{"compound": "amorphous SiO2 with 4.1 OH per nm²", "system": "(cyclopentadienyl)tris(dimethylamido)hafnium adsorbed on a full inhibitor layer of butylphosphonic acid (bound by BuPO3H2 + OH* → PC4H10O3* + H2O; 3.4 per nm²), less one molecule per cell,, 1.45 nm² cell, gas at 10 Pa", "method": "transition-state theory on ωB97M-V//r2SCAN+rVV10", "remark": "not checked against measurements; one patch of a glass that a learned potential made; the slab has a lower form; with estimated vibrations", "log10 of the equilibrium fractional coverage by the intact molecule at 250 °C, ignoring reactions": -4.5}
{"compound": "bare W(110)", "system": "H2O adsorbed on a full inhibitor layer of trimethoxy(propyl)silane (bound by Si(nPr)(OMe)3 → SiC5H13O2* + CH2O* + ½ H2; 2.0 per nm²), 1.48 nm² cell, gas at 10 Pa", "method": "transition-state theory on r2SCAN+rVV10", "remark": "this method missed its lab check on layers' densities and losses; the reference surface relaxed to a lower form", "log10 of the equilibrium fractional coverage by the intact molecule at 250 °C, ignoring reactions": -9.5}
{"compound": "bare Ru(0001)", "system": "HfCl4 adsorbed on a full inhibitor layer of methanethiol (bound by MeSH → CH3S* + ½ H2; 6.3 per nm²), less one molecule per cell,, 1.57 nm² cell, gas at 10 Pa", "method": "transition-state theory on rev-vdW-DF2//r2SCAN+rVV10", "remark": "not checked against measurements; with estimated vibrations", "log10 of the equilibrium fractional coverage by the intact molecule at 250 °C, ignoring reactions": -0.4}
{"compound": "amorphous Si3N4 with 4.3 NH2 and 4.3 NH per nm²", "system": "(cyclopentadienyl)tris(dimethylamido)hafnium adsorbed on a full inhibitor layer of butylamine (bound by BuNH2 → C4H11N*; 1.7 per nm²), 1.16 nm² cell, gas at 10 Pa", "method": "transition-state theory on r2SCAN+rVV10", "remark": "not checked against measurements; one patch of a glass that a learned potential made; the slab has a lower form; with estimated vibrations", "log10 of the equilibrium fractional coverage by the intact molecule at 250 °C, ignoring reactions": -5.9}